SrTiO3 (P4mm), (100) surface, ending in TiO2 over SrO, from the bulk band edges
functional: r2SCAN
electron affinity χ: 4.15 eV
lab value: SrTiO3 (Pm-3m): electron affinity = 3.9 eV